gas-phase dissociative ionization e⁻ + 4-CF3C6H4NH2 → C6H6N (SMILES Nc1cc[c]cc1) + CF3⁺ + 2 e⁻, parent molecule: 4-(trifluoromethyl)aniline; r²SCAN-D4//ωB97X-D3(BJ); thermodynamic threshold energy at 0 K: 13.62 eV